Simulation summary

α-aluminium oxide (R-3c), H_i-O_i associate, charge 0, spin 1/2, about C1 symmetry; PBEsol on HSE06 geometries (remark: this charge is never the stable one); net spin on all the Al atoms -0.01 electrons; net spin on all the H atoms 0.01 electrons; net spin on all the O atoms 0.99 electrons